DFT results

Task: estimate the HSE06 hybrid DFT result for orthorhombic Ca₂Al₂In (space group Immm).
Answer: mean density of states in a window of roughly ±0.2 eV centred on E_F 0.525 states/eV per atom

Q: What does DFT (PBEsol) give for MgZn2S2Te (space group Imm2) (-2.4% uniaxial strain along [100]) (remark: without LO-TO splitting)?
A: The highest optical phonon frequency at Γ is 348 1/cm.

Task: estimate the DFT (PBEsol) result for La5Al (space group Cmmm).
Answer: average volume per atom 30.4 Å^3/atom

Q: What does MACE-MPA-0 (machine-learned potential) give for cubic Mg₂Sc₆N (space group Fm-3m)?
A: The G_VRH is 26.00 GPa, the Hill Young's modulus E_H is 68.71 GPa, the C11 is 75.15 GPa, the C12 is 58.44 GPa, the C44 is 52.97 GPa and the isotropic Poisson ratio (VRH) is 0.321.

Q: What does MACE-MPA-0 (machine-learned potential) give for trigonal HfSnO (space group P3m1) (remark: doubtful: it relaxed to a cell whose proportions differ from the given one's by over 8%)?
A: The heat of formation is -1.56 eV per atom.

Q: What does r2SCAN meta-GGA give for K3NaW2O8 (space group P-3m1)?
A: The D_calc is 4.413 g/cm^3, the mean NN distance is 2.008 Å, the lattice parameter along the a axis is 6.016 Å, the lattice constant c is 7.636 Å and the mean bond length at the W site for 4-fold coordination is 1.780 Å.

Q: What does DFT (PBEsol) give for trigonal TiSi₅C₆ (space group P3m1) (remark: doubtful)?
A: The one-third of the trace of the high-frequency dielectric tensor is 9.373, the isotropic average of the lattice thermal conductivity tensor at 300 K is 132.8 W/m-K, the in-plane (⊥ c) lattice thermal conductivity at 300 K is 180.6 W/m-K, the κ_l,avg (300 K, no isotope scattering) is 150.5 W/m-K and the direction-averaged n(0) is 3.062.

Task: estimate the r2SCAN meta-GGA result for monoclinic AlGaS₂Te (space group Cc).
Answer: average volume per atom 25.9 Å^3/atom

Q: What does rev-vdW-DF2 give for YSi2 (space group P6/mmm) (+3.6% shear strain between [0001] and [1-100]) (remark: without LO-TO splitting)?
A: The highest optical phonon frequency at Γ is 398 1/cm.

Task: estimate the HSE06 hybrid DFT result for rhombohedral Mg₄SeTe₃ (space group R3m) (on the lattice of Mg4STe3).
Answer: calculated minimum vertical band gap 2.899 eV

Task: estimate the PET-MAD-S 1.6 (machine-learned potential) result for rhombohedral Al₄P₃Sb (space group R3m).
Answer: heat of formation -0.55 eV per atom

Task: estimate the r²SCAN+D3(BJ)-ATM result for orthorhombic BaSrCdAs₂ (space group Cmc2₁).
Answer: calculated energy gap 1.01 eV

Task: estimate the vdW-DF result for rhombohedral LiBa₂AgBr₆ (space group R3) (remark: doubtful).
Answer: harmonic average of the effective mass of holes over crystal directions 1.780 m_e

Task: estimate the BEEF-vdW result for monoclinic NiGa₂S₄ (space group C2/m).
Answer: net spin moment 0.00 μB/atom

Task: estimate the HISS result for trigonal V₂ZrS₅Te (space group P3m1).
Answer: largest atomic spin magnetic moment 1.426 Bohr magnetons

Task: estimate the PBEsol+D3(BJ) result for trigonal Ba₂Al₃InO₈ (space group P3).
Answer: heat of formation -2.81 eV per atom